Calculated properties

r2SCAN molecular dynamics gives the recoil ejection of SiCl from the surface of Si₀.₅Ge₀.₅(100)-2×1:H (one per dimer atom) after H→Cl exchange at 6.5 per nm² (kick along the outward normal to the group SiCl as a whole, which has 3 Si-Ge bonds to the surface and whose Si lies 2.03 Å below the highest atom, 1.22 nm² cell at 0 K, one trajectory after a recoil of 7.543 eV) an E_k of SiCl normal to the surface (t = 129.03 fs) of 0.98 eV, an E_k of SiCl normal to the surface (t = 159.54 fs) of 0.76 eV and an E_k of SiCl normal to the surface (t = 194.42 fs) of 0.63 eV.